Calculated properties

gas-phase electron-impact dissociative ionization ClCO + e⁻ → Cl⁺ + CO + 2e⁻; r2SCAN-D4//ωB97X-D3(BJ) (remark: not checked against measurements); 0 K thermochemical threshold energy: 13.81 eV
the gas-phase dissociation SiOF2 → SiOF + F; CCSD(T)//ωB97X-D3(BJ) (remark: not checked against measurements); BDE at 0 K: 6.23 eV
rutile titanium(IV) oxide (space group P4_2/mnm, tetragonal), tungsten substituting for titanium (W_Ti); DD-RSH-CAM; ZPL for capture of a valence-band hole (initial charge state +1): 3.21 eV; lattice relaxation energy for hole capture by the +1 charge state: 1.16 eV; average phonon energy for hole capture in charge state +1: 82 meV; Huang–Rhys factor S (lower bound, hole capture, q = +1): 14.1; classical activation energy for non-radiative capture of a hole by the defect with charge +1: 0.90 eV; PL band maximum ħω_max for radiative capture of a VBM hole in charge state +1: 2.04 eV
SiH3N(CH3)2 adsorbate on the NiSi(111) slab with mixed Ni–Si termination and a pre-existing adlayer of 1.7 CH2CHCH2 units per nm², 1.16 nm² cell; r2SCAN+rVV10//rev-vdW-DF2 (remark: the same calculation in rev-vdW-DF2 missed its lab check on clean surfaces; an adsorbed state may be short-lived; it may split as it lands; it binds differently on the clean surface); adsorption energy penalty vs. the clean surface (positive = weaker binding): 0.32 eV
Ir5 adsorbed on CH3-terminated α-cristobalite SiO2(101) (4.9 Si-CH3/nm²), lowest form found, unreacted with the surface; rev-vdW-DF2 (remark: the same calculation in r2SCAN+rVV10 missed its lab check; rests on an intact structure that is metastable against reacting with the surface); cluster binding energy per atom vs. separated adatoms on the surface (positive = bound): 3.72 eV; energy to remove one atom from the cluster as an isolated adatom: 4.09 eV; formation energy per metal atom (reference: bulk metal): 3.53 eV; E_b/n relative to isolated gas-phase atoms (positive = bound): 4.18 eV; binding energy relative to separate adsorbed clusters of 3 and 2 atoms (positive if bound): 4.40 eV
Pd2Si (dipalladium silicide) (space group P-62m, hexagonal), Pd_Si–V_Si defect complex; DFT (r2SCAN) (remark: not checked against measurements; the vibrations may not be converged with the k-points; a lower path may exist; may not be converged with the cell's size; the crystal distorts easily, so it may depend on the cell; may be far off, as the crystal is nearly unstable; an unusually small prefactor, for which the harmonic approximation is untested); effective attempt frequency from the Vineyard formula, within the basal plane: 0.00047 THz
system of one CO molecule and an unsupported graphene layer with a naphthalene-like C10 unit cut out and each of the 8 rim atoms functionalized with one H, in its physisorption well; r2SCAN+rVV10; O-C bond length in the molecule: 1.135 Å; max. atomic displacement (sheet): 0.16 Å; magnetic moment from the integrated net spin density: 0.00 μ_B
amorphous InGaZnO4 (a-InGaZnO4), In atom (neighbours O at 2.12, 2.15, 2.16, 2.20 and 2.28 Å; nearest metal Ga at 3.19 Å; 2.05 Å from the defect) at an O vacancy (charge +1; the missing O was bonded to 3 In; nearest metals In at 1.9 Å, In at 2.0 Å, In at 2.2 Å, Zn at 3.1 Å and In at 3.2 Å); LAK on r2SCAN geometries (remark: a learned potential made the glass; it may ionize in a larger cell; this form is never the stable one in HSE06); l = 0 component of the spin population in the atom's PAW augmentation sphere: 0.010 electrons; spin-up minus spin-down p occupancy of the atom's PAW sphere: 0.007 electrons; d component of the site-projected spin magnetisation (PAW sphere): 0.006 electrons
WO3 (space group P21/c), Zr on W's site; DFT (r2SCAN) (remark: this charge state isn't settled); QTAIM charge of the Zr atom with the defect in the +2 charge state: 2.69 e; QTAIM charge of the Zr atom with the defect in the +1 charge state: 2.69 e; QTAIM charge of the Zr atom with the defect in the -2 charge state: 2.72 e
ordered In0.75Al0.25As (space group P-43m, cubic), boron substituting for indium (B_In), an ordered alloy; r2SCAN+rVV10; nearest-neighbor B-As distance (charge state 0): 2.17 Å; off-center displacement of B (charge state 0): 0.02 Å
GeAsSe (space group Pnna, orthorhombic), chlorine substituting for selenium (Cl_Se); r2SCAN+rVV10 with HSE06 band edges (remark: this method missed its lab check); maximum stable charge state: 1 e; lower limit of the stable charge states: -1 e
gaseous SnH(NMe2)2, name: bis(dimethylamido)hydridotin; ωB97X-D3(BJ); r(Sn-H) (center to ligand): 1.740 Å; shortest central atom–ligand distance d(Sn–N): 2.034 Å; largest Sn–N separation between centre and ligand: 2.048 Å; H–Sn–N valence angle: 104 °; N–Sn–N angle: 103 °
a Ga dangling bond (backed by three N) near the interface of Al2SiO5 on GaN(0001), 0.9 Å into the GaN from interface 1, the Ga face, (0001), of GaN against Al2SiO5, total charge 0, reaction: Ga• + HF → Ga-F + H; HSE06 + transition-state theory with a kT/h prefactor (remark: one path at one site in one model; not checked against measurements); log10(k_reverse [s⁻¹]) at 125 °C, incl. ZPE: 5.0; log10(k_reverse [s⁻¹]) at 400 °C, incl. ZPE: 8.5
Cr(C2O4)(H2O)4⁺ (aq), octahedral, quartet, ligand bound by 2 carboxyl O; ligand, in any protonation state: oxalate; ωB97M-V/SMD//B3LYP-D4 with no outer waters; E_HOMO: -10.155 eV; E_LUMO (possibly a diffuse state): 0.090 eV; solvation energy ΔE_solv in implicit solvent: -563.8 kJ/mol; μ (center-of-mass origin): 29.07 D
MoF6 adsorbed at the bare (110) facet of RuO2, coverage 0.85 per nm², intact; vdW-DF2 (remark: the same calculation in r2SCAN+rVV10 missed its lab check; at best metastable, as a reacted form is lower in r2SCAN+rVV10); E_slab+ads − E_slab − E_ads,free: -1.73 eV
4H-carborundum, boron interstitial (B_i), 4H polytype, charge +3, no free-carrier scattering, 1e20 defects/cm³, averaged over directions; r2SCAN + T-matrix and Boltzmann transport (remark: this method missed its lab check on dopants that give free carriers; the defect's scattering is probably a little low); 200 K lattice thermal conductivity: 633 W m⁻¹ K⁻¹; 400 K lattice thermal conductivity: 202 W m⁻¹ K⁻¹; 600 K lattice thermal conductivity: 124 W m⁻¹ K⁻¹
β-gallium sesquioxide, silicon–carbon complex (Si_Ga–C_O), in its lowest form at each charge; hybrid DFT (HSE06) (remark: not checked against measurements); shift of the defect formation energy on -1.5% hydrostatic volume change, q = -1, Fermi level pinned at the valence band maximum: 62 meV; shift of the defect formation energy on +1.5% hydrostatic volume change, q = -1, Fermi level pinned at the valence band maximum: -65 meV; ΔE_form (-2% biaxial strain, (001) plane, q = -1, E_F at VBM): 157 meV; ΔE_form (+2% biaxial strain, (001) plane, q = -1, E_F at VBM): -260 meV; ΔE^f (q = -1, E_F = E_v, σ ∥ [100], ε = -1%): 59 meV; ΔE^f (q = -1, E_F = E_v, σ ∥ [100], ε = +1%): -63 meV
wurtzite GaN with zirconium substituted on 6.25% of cation sites and a compensating cation-vacancy concentration of 2.08% of cation sites, stress-free, one quasi-random Ga44Zr3N48 cell; DFT (LDA) (remark: not checked against measurements); static relative permittivity ε_r normal to c at constant strain: 10.42; ε_∥(0) for E ∥ c at fixed strain: 11.81
electron-impact ion-pair formation from gas-phase SiF2I2 giving SiF2I⁺ and I⁻; ωB97M-V//ωB97X-D3(BJ) (remark: not checked against measurements); 0 K thermochemical threshold energy: 8.29 eV
clean (001) surface of C54-type TiSi2, reaction MoCl5 → MoCl5* (between the inhibitors) at a full inhibitor layer of butylphosphonic acid (bound by BuPO3H2 → PC4H10O3* + H*; 3.8 per nm²), 1.57 nm² cell; rev-vdW-DF2//r2SCAN+rVV10 (remark: not checked against measurements; the slab has a lower form); reaction energy to the adsorbed products, relative to the separated reactants: -1.33 eV
amorphous In-Ga-Zn-O (In:Ga:Zn = 2:2:1), O atom (bonded to 4 In at 2.06 to 2.34 Å), defect-free, quenched sample 4; LAK on r2SCAN geometries (remark: such values missed their lab check; a learned potential made the glass); ¹⁷O C_Q: -2.12 MHz
hydroxylated monoclinic HfO2(-111) surface with terminal and bridging OH densities of 2.3 and 2.3 nm⁻², respectively, reaction O-H* + AlMe3 → O-AlMe2* + CH4 (first ligand exchange), 1.31 nm² cell; transition-state theory on HSE06-D3(BJ)//r2SCAN+rVV10 (remark: r2SCAN+rVV10 missed its lab check on barriers); common logarithm of the rate constant in s⁻¹ for the adsorbed reactant to cross the barrier at 100 °C: 6.5; common logarithm of the rate constant in s⁻¹ for the adsorbed reactant to cross the barrier at 200 °C: 8.0; common logarithm of the rate constant in s⁻¹ for the adsorbed reactant to cross the barrier at 300 °C: 8.9; common logarithm of the rate constant in s⁻¹ for the adsorbed reactant to cross the barrier at 400 °C: 9.6
La5Ni6In11 (space group Cmmm), axes c < a < b; DFT (r2SCAN); unit-cell parameter a: 14.713 Å; b: 14.737 Å; c-axis lattice parameter: 4.460 Å
the reactant complex of the gas-phase reaction MoCl5 + Si(OCH3)(OSiH3)3 → Mo(CH3O)Cl4 + SiCl(OSiH3)3, doublet; second reactant: a molecular model of a methoxy group; surface modeled: silica; r2SCAN-D4//ωB97X-D3(BJ) (remark: not checked against measurements); enthalpy relative to the separated reactants at 298 K: -58.1 kJ/mol